the reaction Ti(N(CH3)2)2Cl2* + AlCl2* → Ti(N(CH3)2)2Cl* + AlCl3* on Al-terminated Al3Ti(110)
functional: r2SCAN+rVV10//rev-vdW-DF2
remark: this method puts whole depositions too far uphill
reaction energy (each species adsorbed separately): -0.08 eV

amorphous HfO2 film surface with an areal OH density of 6.7/nm², reaction [C2H2N3]* + Hf(NMe2)4 → NMe2* + [C2H2N3]Hf(NMe2)3* (Hf(NMe2)4 = tetrakis(dimethylamido)hafnium) at a full inhibitor layer of 1,2,4-triazole (bound by triazole + OH* → C2H2N3* + H2O; 4.2 per nm²), less one molecule per cell,, surface cell area 1.19 nm²
functional: r2SCAN+rVV10
remark: not checked against measurements; one patch of a glass that a learned potential made
reaction energy (from the separated reactants to the adsorbed products): -1.04 eV

bare copper(111), reaction HfCl4 → HfCl3* + Cl* at a full inhibitor layer of (dimethylamino)dimethyl(octyl)silane (bound by SiMe2(nOct)(NMe2) → SiC12H28N* + ½ H2; 1.3 per nm²), surface cell area 1.48 nm²
functional: optB88-vdW//r2SCAN+rVV10
remark: not checked against measurements; the inhibitors move aside, over an unknown barrier
reaction energy (from the separated reactants to the adsorbed products): -0.54 eV

dissociation of adsorbed Al(C2H5)(acac) into adsorbed Al(C2H5) and adsorbed acac on Al/Co-terminated CoAl(110), acac: acetylacetonate
functional: r2SCAN+rVV10//rev-vdW-DF2
remark: this method puts whole depositions too far uphill; the program warned about an electronic state; the slab's lower magnetic state isn't used
reaction energy (each species adsorbed separately): 0.40 eV

β-Si3N4(0001) with 6.0 × 10^14 cm⁻² NH2 and 6.0 × 10^14 cm⁻² NH, etch step (*N)SiF3 + NH3(g) → *NH + SiF3(NH2)(g) (NH3 breaking the last Si-N back bond; once the site has reacted with 2 HF), 1.50 nm² supercell
functional: r2SCAN+rVV10
remark: not checked against measurements; the by-product is still bonded
reaction energy (from the separated reactants to the adsorbed products, before desorption): -0.26 eV
desorption energy of the gaseous product: 0.46 eV

Ru(c-CH2CHCHCHCHCH)(CO)3* → Ru(CO)3* + c-CH2CHCHCHCHCH* on Ru(10-15)
functional: rev-vdW-DF2
remark: this method puts whole depositions too far uphill
reaction energy (each species adsorbed separately): -0.89 eV

reaction Rh(EtCp)(chd)* + O* → Rh(cyclo[CH2CHCHCHCHCH])(EtCp)* + OH* on Rh(211), chd: 1,3-cyclohexadiene
functional: optB88-vdW//rev-vdW-DF2
remark: this method puts whole depositions too far uphill; a bond is so stretched that an adsorbate may be little more than its pieces
reaction energy (each species adsorbed separately): -1.75 eV

0.50 ML O/W(110) in the (2×1) phase (3-fold hollow sites), reaction H2 → H* + H* (on the surface's metal atoms), surface cell area 1.13 nm²
functional: r2SCAN+rVV10
remark: not checked against measurements
reaction energy (from the separated reactants to the adsorbed products): -1.10 eV

the reaction CH3C(CH)O* → CH3C(C)O* + H* on Mo(321)
functional: RPBE//rev-vdW-DF2
remark: not checked against measurements
reaction energy (each species adsorbed separately): -0.68 eV

reaction Hf(Cp)* → Hf* + (Cp)* on Hf/N-terminated HfN(100)
functional: optB88-vdW//rev-vdW-DF2
remark: this method puts whole depositions too far uphill; the program warned about an electronic state
reaction energy (each species adsorbed separately): 0.98 eV

amorphous Ta2O5 with 4.7 OH per nm², reaction RuCpEt(CO)2 → Ru(C5H5)Et(CO)* + CO (RuCpEt(CO)2 = dicarbonyl(cyclopentadienyl)(ethyl)ruthenium), 1.27 nm² cell
functional: optB88-vdW//r2SCAN+rVV10
remark: not checked against measurements; one patch of a glass that a learned potential made; the slab has a lower form
reaction energy (from the separated reactants to the adsorbed products): 0.66 eV
reaction energy (from the separated reactants to the separated products): 0.92 eV
desorption energy of the gaseous product: 0.26 eV

amorphous SiO2 film surface with an areal OH density of 4.1/nm², reaction W(CO)6 → W(CO)5* + CO, surface cell area 1.45 nm²
functional: r2SCAN+rVV10
remark: not checked against measurements; one patch of a glass that a learned potential made; the slab has a lower form
reaction energy (from the separated reactants to the adsorbed products): 0.30 eV
reaction energy (from the separated reactants to the separated products): 0.41 eV
desorption energy of the gaseous product: 0.11 eV